Within rVV10, rhombohedral Cd<sub>3</sub>Sb<sub>2</sub>S<sub>4</sub>Te<sub>2</sub> (space group R-3m, rhombohedral) is found to have a formation energy of -0.4 eV per atom.
monoclinic Na<sub>2</sub>AcYTe<sub>3</sub>S (space group Pm, monoclinic) was studied in PET-OMat-S (machine-learned potential), where its formation energy equals -1.4 eV per atom.
Within DFT-LDA, tetragonal zirconium nitride (Zr<sub>2</sub>N) (space group I4<sub>1</sub>/amd, tetragonal) (remark: doubtful: it includes the strain energy of another functional's geometry) is found to have a formation energy of -1.5 eV per atom.
Within vdW-DF3-opt2, trigonal CaScCu<sub>2</sub>Al<sub>2</sub> intermetallic (space group P-3m1, trigonal) is found to have a formation energy of -0.4 eV per atom.